Simulation summary

Within r²SCAN, a (01-15)-oriented AlRhO3 surface in R-3, rhombohedral is found to have an E_surf of 2.07 J/m2.
Rb4Sc3O6 in P-62m, hexagonal was studied in r²SCAN+rVV10, where its density equals 3.28 g/cm^3, its ΔE vs. competing phases equals 54 meV/atom, its energy of cohesion equals 5.27 eV per atom and its density of states at the Fermi level equals 0.11 per eV per atom.
The (10-10) surface of Th5Si4 in P6/mmm was studied in r²SCAN, where its E_surf equals 1.37 J/m2.
ordered Hf14.5Ti0.5O16N9 in Cm, monoclinic was studied in r²SCAN, where its density equals 8.98 g/cm^3, its ΔE vs. competing phases equals 31 meV/atom and its energy of cohesion equals 7.60 eV per atom.